First-principles data

Calculations on the reaction C11H19O2* + H2O → Hthd + OH* at a full inhibitor layer of 2,2,6,6-tetramethyl-3,5-heptanedione (enol) (bound by Hthd + OH* → C11H19O2* + H2O; 1.4 per nm²) on amorphous SiO2 with 4.1 OH/nm² (supercell area 1.45 nm², p_gas = 10 Pa) with transition-state theory on optB88-vdW//r2SCAN+rVV10 (remark: r2SCAN+rVV10 missed its lab check on layers' densities and losses; one patch of a glass that a learned potential made; the loss may only thin the layer; the reference surface relaxed to a lower form; the slab has a lower form) yield a log10 of the net rate per site in s⁻¹, ignoring competing reactions (150 °C) of -8.4, a log10 of the net rate per site in s⁻¹, ignoring competing reactions (250 °C) of -6.8, a log10 of the net rate per site in s⁻¹, ignoring competing reactions (350 °C) of -5.6 and a log10 of the net rate per site in s⁻¹, ignoring competing reactions (450 °C) of -4.8.